Crystal; Symmetry; Case; Method; Result
Ge₇C; P-43m; -1.6% biaxial strain in the (111) plane; CHGNet 0.3.0 (machine-learned potential); "energy relative to the unstrained cell 1.074 meV/atom; mean in-plane stress, positive in tension -0.598 GPa"
V5ReRu4; P4/mmm; -; PBEsol; bulk modulus 280 GPa
ScNi₄Zn; F-43m; -0.75% biaxial strain in the (001) plane; r²SCAN; volume 12.4 Å³ per atom
Ba₂Pd₃P₃; Immm; -; PBEsol; "density of states within about 0.4 eV of the Fermi level 0.383 states/eV per atom; shear modulus (Hill average) 43.45 GPa; Young's modulus (Hill average) 113.2 GPa; Poisson's ratio (Hill average) 0.303; longitudinal speed of sound in a polycrystal 4.641 km/s; transverse speed of sound in a polycrystal 2.468 km/s"